Calculated properties

Calculations on Tb vacancy in Cs3Tb2DyS6 (space group C2/m) with r²SCAN+rVV10 with HSE06 band edges (remark: further charges may be stable) yield a number of unpaired electrons outside 4f shells in charge state +3 of 0.00, a number of unpaired electrons outside 4f shells in charge state +1 of 0.00, a number of unpaired electrons outside 4f shells in charge state -2 of 1 and a number of unpaired electrons outside 4f shells in charge state -3 of 0.00.
With r²SCAN+rVV10 with HSE06 band edges, we obtain for interstitial H in CsAs2Se3 (space group Pnma) a transition level ε(+1/−1) measured from the VBM of 0.92 eV and a transition level ε(+1/−1) measured down from the CBM of 1.15 eV.
Calculations on V(Sb) in hexagonal antiperovskite Ba3SbN with r²SCAN+rVV10 with HSE06 band edges (remark: further charges may be stable) yield a transition level ε(+2/+1) measured from the VBM of 0.53 eV, a transition level ε(+2/+1) measured down from the CBM of 0.91 eV and a transition level ε(+1/0) measured down from the CBM of 0.01 eV.
With r2SCAN meta-GGA, we obtain for a (01-12)-oriented surface of MgSiO3 ilmenite (O-terminated, with O and Mg beneath, from the bulk band edges) an ionization potential (IP) of 7.17 eV.
With r2SCAN meta-GGA, we obtain for a (100)-oriented surface of IrSiTe (space group P21/c, #14) (Te-terminated, with Ir beneath) an E_CBM − E_SS (lowest unoccupied surface state) of 0.50 eV and a tensile surface stress τ averaged over in-plane directions of 2.7 N/m.
With HSE06 hybrid DFT, we obtain for V(Sb) in ZnBa2Sb2 (space group Ibam, #72) (remark: further charges may be stable) a transition level ε(+2/+1) measured from the VBM of 0.08 eV, a transition level ε(+2/+1) measured down from the CBM of 0.72 eV, a transition level ε(+1/0) measured from the VBM of 0.77 eV and a transition level ε(+1/0) measured down from the CBM of 0.03 eV.
Calculations on a (101)-oriented surface of ThCr2Si2-type Co2LaP2 (P-terminated, with Co beneath) with r2SCAN meta-GGA yield a surface energy per unit area of 1.46 J m-2.
Calculations on a random alloy of Cu2ZnSi0.5Ge0.5Te4 (space group I-42m, #121) with HSE06 hybrid DFT yield a bandgap calculated with spin–orbit coupling (SOC) of 0.50 eV, a calculated minimum direct band gap of 0.78 eV and a calculated E_g bowing factor of 0.24 eV.
Calculations on Ga(Ti) in baddeleyite TiO2 with HSE06 hybrid DFT yield a transition level ε(+1/0) measured from the VBM of 0.52 eV, a transition level ε(+1/0) measured down from the CBM of 3.31 eV, a transition level ε(0/−1) measured from the VBM of 0.58 eV and a transition level ε(0/−1) measured down from the CBM of 3.25 eV.
Calculations on Pm(Li) in TiLiF5 (space group C2/c, #15) with r²SCAN with HSE06 band edges (remark: further charges may be stable) yield a zero-phonon transition energy for hole capture by the q = +1 defect of 5.10 eV, a relaxation energy for hole capture in charge state +1 of 0.78 eV, an average phonon energy ⟨ħω⟩ for hole trapping at a defect of charge +1 of 71 meV, a lower bound to the Huang-Rhys S factor for hole capture at a centre in charge state +1 of 11.0, a classical hole capture barrier (q = +1) of 5.96 eV and an emission peak energy for radiative hole capture in charge state +1 of 4.32 eV.
With r2SCAN meta-GGA, we obtain for a random alloy of (ScxGd1−x)2O3 (x = 0.375) (space group Ia-3, #206) a cell volume per atom of 14.2 Å³/atom.
With HSE06 hybrid DFT, we obtain for the (O(i) + As(Si)) complex in quartz (SiO2) (space group P3221, #154) an E_bind for (As(Si)-O(i))⁺¹ formed from As(Si)⁺¹ + O(i)⁰ (positive if bound) of 0.09 eV, an E_bind for (As(Si)-O(i))⁰ formed from As(Si)⁺¹ + O(i)⁻¹ (positive if bound) of 1.96 eV and an E_bind for (As(Si)-O(i))⁻¹ formed from As(Si)⁰ + O(i)⁻¹ (positive if bound) of 3.54 eV.
Calculations on V(Y) in ScY3O6 (space group R-3, #148) with HSE06 hybrid DFT yield a transition level ε(+1/0) measured from the VBM of 1.21 eV and a transition level ε(+1/0) measured down from the CBM of 4.98 eV.
Calculations on a (010)-oriented surface of Au2BaSiTe4 (space group I222, #23) (terminated by 2 Te, with BaAu2Si beneath) with r²SCAN+rVV10 yield a surface energy per unit area of 0.29 J m-2.
Calculations on In(S) in CuAu-ordered InCuS2 (space group P-4m2, #115) with r²SCAN with HSE06 band edges yield an emission bandwidth at room temperature for hole capture by a center of charge 0 of 0.23 eV.
Calculations on Al on Hf's site next to Si on Hf's site in HfO2 (space group Pca21) with HSE06 hybrid DFT (remark: the host may rearrange around Al_Hf–Si_Hf(+1)) yield a total magnetic moment in charge state +1 of 2 μB.